Within RPBE, an Al monomer on Mo(211) (remark: the same calculation in r2SCAN+rVV10 missed its lab check on metal adatoms) is found to have an adsorption energy referenced to the isolated gas-phase atom (negative if bound) of -4.106 eV. Within r²SCAN+rVV10, a single Co adatom on Ta(110) with Co in a quarter of its top layer (remark: this method missed its lab check on metal adatoms; it's partly embedded in the top layer; functionals disagree on its spin; the slab's magnetism may be an artefact; the added element's arrangement is assumed) is found to have an adsorption energy referenced to the isolated gas-phase atom (negative if bound) of -4.683 eV. a Na monomer on Cu(110) was studied in RPBE (remark: the same calculation in r2SCAN+rVV10 missed its lab check on metal adatoms), where its adsorption energy referenced to the isolated gas-phase atom (negative if bound) equals -1.686 eV. an isolated Ge atom on Cl–Si(111) with one Cl bonded to every outermost Si atom was studied in rev-vdW-DF2 (remark: not checked against measurements; the adatom is metastable, as it's lower once it enters or rearranges the surface), where its adsorption energy referenced to the isolated gas-phase atom (negative if bound) equals -1.253 eV.